DFT (r2SCAN) run on Sr3Cu2Si2 in C2/m finished: imaginary part of the interband dielectric function at 3 eV = 7.5, imaginary part of the interband dielectric function at 5 eV = 5.5
DFT (r2SCAN) run on NbGaSi in Cmcm finished: imaginary part of the interband dielectric function at 3 eV = 21, imaginary part of the interband dielectric function at 5 eV = 16